Calculated properties

When V_N^× (site 7 of 8) in monoclinic ordered Sn0.5Ge0.5Si2N4 (space group Pm) (28-atom cell) is calculated with DFT-PBEsol (remark: doubtful), the total spin magnetic moment of the cell is 0.500 μB and the largest on-site spin moment is 0.103 μB. When a neutral H interstitial in CsAgC2 (space group P42/mmc) (32-atom cell) is calculated with r2SCAN+rVV10, the total spin magnetic moment of the cell is 1 μB and the largest on-site spin moment is 0.218 μB. We ran DFT (LDA) on V_Zr^× in orthorhombic Zr2TiGeO8 (space group C222) (48-atom cell) and found that its total spin magnetic moment of the cell is 4 μB and its largest on-site spin moment is 0.603 μB. When Mo_Cu in 3R delafossite YCuO2 (1 in 13) is calculated with DFT-PBEsol, the total spin magnetic moment of the cell is 5 μB. When Cd substituting for Lu in Lu2Sn2O7 (space group Fd-3m) (1 in 8) is calculated with r2SCAN+rVV10 (remark: doubtful: the moment doesn't fit the electron count, so bands are partly filled on this k-mesh), the total spin magnetic moment of the cell is 0.673 μB and the largest on-site spin moment is 0.057 μB. We ran vdW-DF-cx on F_i^× in monoclinic In3Ga4P5As2 (space group Cm) (42-atom cell) (remark: doubtful) and found that its total spin magnetic moment of the cell is 0.292 μB and its largest on-site spin moment is 0.068 μB. We ran DFT-PBEsol on Au_Pt in cubic BaSrPt (space group F-43m) (1 in 8) (remark: doubtful) and found that its total spin magnetic moment of the cell is 0.453 μB and its largest on-site spin moment is 0.017 μB. We ran DFT-r2SCAN on Mn_Zn (site 2 of 3) in monoclinic Cd3HgZn3Te7 (space group Cm) (1 in 9) and found that its total spin magnetic moment of the cell is 5 μB and its largest on-site spin moment is 4.492 μB. We ran DFT-PBEsol on N substituting for O (site 2 of 4) in RbEuS2O8 (space group C2/c) (1 in 32) (remark: doubtful) and found that its total spin magnetic moment of the cell is 26.19 μB and its largest on-site spin moment is 6.172 μB. When Bi_Se in monoclinic Ta2CrS5Se (space group Cm) (1 in 4) is calculated with HISS, the total spin magnetic moment of the cell is 8.998 μB and the largest on-site spin moment is 2.984 μB. When Ga_Ta in perovskite KTaO3 (1 in 8) is calculated with WC (remark: doubtful: the moment doesn't fit the electron count, so bands are partly filled on this k-mesh), the total spin magnetic moment of the cell is 1.344 μB and the largest on-site spin moment is 0.112 μB. We ran DFT (LDA) on V_O^× (5-fold site) in murdochite-type Mg6MnO8 (30-atom cell) and found that its total spin magnetic moment of the cell is 5.998 μB and its largest on-site spin moment is 2.990 μB. When Sb_Te in rhombohedral Mg2TeCl2 (space group R-3m) (1 in 7) is calculated with DFT (LDA) (remark: doubtful: the moment doesn't fit the electron count, so bands are partly filled on this k-mesh), the total spin magnetic moment of the cell is 0.546 μB and the largest on-site spin moment is 0.160 μB. When Pb_La (site 2 of 2) in rhombohedral NaLa2NbO6 (space group R3) (1 in 6) is calculated with mBEEF, the total spin magnetic moment of the cell is 1 μB and the largest on-site spin moment is 0.235 μB. We ran Hartree-Fock on Cr_Ge in rhombohedral GeTe (6.25% Cr) and found that its total spin magnetic moment of the cell is 4 μB and its largest on-site spin moment is 4.281 μB. When N_O (site 3 of 4) in monoclinic CaZrTi2O7 (space group C2) (1 in 21) is calculated with DFT-r2SCAN, the total spin magnetic moment of the cell is 1 μB and the largest on-site spin moment is 0.665 μB.